DFT results

HfZrO4 in Pc, N on O's site next to Ta on Hf's site, polar orthorhombic phase, Hf and Zr in alternate (001) planes, charge +1, spin 1/2, on the O site with 2 Hf and 1 Zr at a mean 2.11 Å, about C1 symmetry, nucleus: O with 2 Zr at 2.03 to 2.15 Å and 1 Hf at 2.14 Å, 2.86 Å from the atom with the most spin | r2SCAN on HSE06 geometries (remark: this charge is never the stable one; in a test radical the isotropic part was over 25% off the all-electron value) | isotropic ¹⁷O hyperfine coupling a -7.82 MHz | axial ¹⁷O hyperfine coupling b (A∥ = a + 2b) -3.54 MHz
monoclinic ZrO2 in P21/c, F on O's site next to Ge on Zr's site, charge 0, spin 1/2, on the O site with 3 Zr at a mean 2.09 Å, about C1 symmetry, nucleus: O with 3 Zr at 2.12 to 2.24 Å and 1 Ge at 2.23 Å, 2.23 Å from the atom with the most spin | DD-PBE0 on HSE06 geometries (remark: this charge is never the stable one) | isotropic ¹⁷O hyperfine coupling a -83.1 MHz | axial ¹⁷O hyperfine coupling b (A∥ = a + 2b) -15.1 MHz | quadrupole coupling eQVzz/h of ¹⁷O -1.71 MHz | net spin on the atom (in its Voronoi cell) 0.103 electrons
HfSiO4 in I41/amd, F on O's site next to P on Si's site, charge -1, spin 1/2, about C1 symmetry, nucleus: O with 1 P at 1.70 Å and 2 Hf at 2.11 to 2.16 Å, 1.7 Å from the atom with the most spin | r2SCAN on HSE06 geometries (remark: this charge is never the stable one; in a test radical the isotropic part was over 25% off the all-electron value) | isotropic ¹⁷O hyperfine coupling a -79.5 MHz | axial ¹⁷O hyperfine coupling b (A∥ = a + 2b) -18.6 MHz
monoclinic Ga2O3, K_{Ga} defect, charge +1, spin 3/2, on the Ga site with 4 O at a mean 1.84 Å, about C1 symmetry, nucleus: O with 2 Ga at 1.86 to 1.88 Å and 1 K at 2.31 Å, 3.84 Å from the atom with the most spin | DD-PBE0 on HSE06 geometries (remark: a lower, rearranged state exists) | isotropic ¹⁷O hyperfine coupling a -19.9 MHz | axial ¹⁷O hyperfine coupling b (A∥ = a + 2b) -36.7 MHz | net spin on the atom (in its Voronoi cell) 0.695 electrons
rutile SnO2 in P42/mnm, tetragonal, nearest-neighbor Zn_{Sn}–F_{O} pair, charge 0, spin 1/2, about Cs symmetry, nucleus: O with 2 Sn at 2.14 to 2.16 Å and 1 Zn at 2.30 Å, with the most spin | hybrid DFT (HSE06) | isotropic ¹⁷O hyperfine coupling a -51.2 MHz | axial ¹⁷O hyperfine coupling b (A∥ = a + 2b) -134 MHz | quadrupole coupling eQVzz/h of ¹⁷O -14.0 MHz | field-gradient asymmetry η 0.39 | net spin on the atom (in its Voronoi cell) 0.922 electrons | net s spin on the atom (in its PAW sphere) 0.013 electrons
alpha-quartz SiO2 in P3221, Al on Si's site next to S on O's site, charge +2, spin 1/2, about C1 symmetry, nucleus: O with 2 Si at 1.59 to 1.64 Å, 3.9 Å from the atom with the most spin | hybrid DFT (HSE06) | isotropic ¹⁷O hyperfine coupling a -3.28 MHz | axial ¹⁷O hyperfine coupling b (A∥ = a + 2b) -0.70 MHz | quadrupole coupling eQVzz/h of ¹⁷O -5.70 MHz | field-gradient asymmetry η 0.21 | net spin on the atom (in its Voronoi cell) 0.003 electrons | net p spin on the atom (in its PAW sphere) 0.003 electrons
tetragonal SrTiO3, Ru_{Ti} defect, charge +2, spin 1, about C1 symmetry, nucleus: O with 1 Ti at 1.96 Å, 1 Ru at 1.97 Å and 2 Sr at 2.72 to 2.76 Å, 1.97 Å from the atom with the most spin | r2SCAN on HSE06 geometries (remark: some of the distortion may be the host's own; in a test radical the isotropic part was over 25% off the all-electron value) | isotropic ¹⁷O hyperfine coupling a -3.93 MHz | axial ¹⁷O hyperfine coupling b (A∥ = a + 2b) 3.51 MHz
sapphire (Al2O3), nearest-neighbor V_{O}–Zn_{Al} pair, charge 0, spin 1/2, about C1 symmetry, nucleus: O with 4 Al at 1.88 to 1.96 Å, 3.04 Å from the atom with the most spin | PBEsol on HSE06 geometries | isotropic ¹⁷O hyperfine coupling a -22.0 MHz | axial ¹⁷O hyperfine coupling b (A∥ = a + 2b) -4.70 MHz | quadrupole coupling eQVzz/h of ¹⁷O 2.57 MHz | net spin on the atom (in its Voronoi cell) 0.037 electrons
rutile GeO2, Cd_{Ge} defect, charge 0, spin 1, about D2h symmetry, nucleus: O with 3 Ge at 1.88 to 1.89 Å, 4.36 Å from the atom with the most spin, mean of 2 alike | hybrid DFT (HSE06) | isotropic ¹⁷O hyperfine coupling a -4.00 MHz | axial ¹⁷O hyperfine coupling b (A∥ = a + 2b) -3.67 MHz | quadrupole coupling eQVzz/h of ¹⁷O 8.15 MHz | field-gradient asymmetry η 0.15 | net spin on the atom (in its Voronoi cell) 0.039 electrons | net s spin on the atom (in its PAW sphere) 0.001 electrons
rutile TiO2 in P42/mnm, vanadium (V, which isn't a vacancy) on Ti's site, charge 0, spin 1/2, about C2v symmetry, nucleus: O with 3 Ti at 1.93 to 2.00 Å, 5.45 Å from the atom with the most spin, mean of 4 alike | PBEsol on HSE06 geometries (remark: its structure isn't quite that of the measured centre) | isotropic ¹⁷O hyperfine coupling a -1.45 MHz | axial ¹⁷O hyperfine coupling b (A∥ = a + 2b) 0.03 MHz | net spin on the atom (in its Voronoi cell) 0.000 electrons
A-La2O3, nearest-neighbor Sr_{La}–Si_{La} pair, charge +1, spin 1/2, about C1 symmetry, nucleus: O with 5 La at 2.61 to 2.81 Å and 3 O at 2.80 to 2.98 Å, with the most spin | DD-PBE0 on HSE06 geometries (remark: a lower, rearranged state exists) | isotropic ¹⁷O hyperfine coupling a -42.2 MHz | axial ¹⁷O hyperfine coupling b (A∥ = a + 2b) -125 MHz | quadrupole coupling eQVzz/h of ¹⁷O -15.3 MHz | net spin on the atom (in its Voronoi cell) 0.866 electrons
monoclinic HfO2 in P21/c, monoclinic, nearest-neighbor O_{i}–Nb_{Hf} pair, charge -2, spin 1/2, about C1 symmetry, nucleus: O with 2 Hf at 2.02 to 2.10 Å and 1 Nb at 2.05 Å, 2.05 Å from the atom with the most spin | r2SCAN on HSE06 geometries (remark: in a test radical the isotropic part was over 25% off the all-electron value) | isotropic ¹⁷O hyperfine coupling a -0.52 MHz | axial ¹⁷O hyperfine coupling b (A∥ = a + 2b) -4.22 MHz
cubic Mg1 O1 in Fm-3m, cubic, nearest-neighbor V_{Mg}–Ga_{Mg} pair, charge 0, spin 1/2, about Cs symmetry, nucleus: O with 5 Mg at 2.00 to 2.06 Å, 3.05 Å from the atom with the most spin, mean of 2 alike | DD-PBE0 on HSE06 geometries (remark: HSE06, which gave the structure, may spread the hole too far) | isotropic ¹⁷O hyperfine coupling a -3.37 MHz | axial ¹⁷O hyperfine coupling b (A∥ = a + 2b) -3.96 MHz | quadrupole coupling eQVzz/h of ¹⁷O 1.19 MHz | net spin on the atom (in its Voronoi cell) 0.021 electrons
InGaZnO4 in P2/m, Au on Ga's site, Ga and Zn ordered in rows, charge -1, spin 1/2, about Cs symmetry, nucleus: O with 1 Au at 2.07 Å and 3 In at 2.17 to 2.21 Å, 2.07 Å from the atom with the most spin | DD-PBE0 on HSE06 geometries | isotropic ¹⁷O hyperfine coupling a -41.3 MHz | axial ¹⁷O hyperfine coupling b (A∥ = a + 2b) -12.7 MHz | quadrupole coupling eQVzz/h of ¹⁷O -3.20 MHz | net spin on the atom (in its Voronoi cell) 0.078 electrons
tetragonal O4 Si1 Zr1 in I41/amd, tetragonal, nearest-neighbor V_{O}–V_{O} pair, charge +1, spin 1/2, about C2v symmetry, nucleus: O with 1 Si at 1.65 Å and 2 Zr at 2.12 to 2.25 Å, 3.85 Å from the atom with the most spin, mean of 2 alike | r2SCAN on HSE06 geometries (remark: in a test radical the isotropic part was over 25% off the all-electron value) | isotropic ¹⁷O hyperfine coupling a -3.41 MHz | axial ¹⁷O hyperfine coupling b (A∥ = a + 2b) -1.49 MHz
bixbyite Y2O3, nearest-neighbor N_{O}–F_{O} pair, charge +1, spin 1/2, about C1 symmetry, nucleus: O with 4 Y at 2.25 to 2.36 Å, 2.99 Å from the atom with the most spin | r2SCAN on HSE06 geometries (remark: in a test radical the isotropic part was over 25% off the all-electron value) | isotropic ¹⁷O hyperfine coupling a -3.62 MHz | axial ¹⁷O hyperfine coupling b (A∥ = a + 2b) -2.97 MHz